Simulation summary

Calculations on SnNa2GeCl6 [R3, rhombohedral] with PBEsol yield a theoretical bandgap energy of 2.85 eV.
Calculations on the scandium cobalt aluminum silicide Sc3CoAl3Si2 [P-62m, hexagonal] with HSE12s yield a theoretical bandgap energy of 0.00 eV.
Calculations on LiBrF2 [P63/mmc, hexagonal] with r2SCAN yield a theoretical bandgap energy of 1.15 eV.
With PBEsol, we obtain for YSc2InN4 [Pmmm] (+1.5% biaxial strain in the (010) plane) a theoretical bandgap energy of 0.61 eV.
Calculations on intermetallic SrMgZnAl2 [Imm2, orthorhombic] with HSE06 yield a theoretical bandgap energy of 0.00 eV.
Calculations on intermetallic Ba2IrCu [R3m, rhombohedral] (+1.5% (0001) biaxial strain) with LDA yield a theoretical bandgap energy of 0.00 eV.
Calculations on Li2BF5 [I41/amd] with evGW0@r2SCAN yield a theoretical bandgap energy of 13.07 eV.
With LDA, we obtain for the lanthanum titanium platinum germanide LaTiPt2Ge2 [P-3m1, trigonal] (fixed LaScPt2Ge2 cell) a theoretical bandgap energy of 0.00 eV.